{"formula": "PbSi₂C₃", "sg": "No. 156", "xc": "PBE", "volume [Å³ per atom]": 13.2}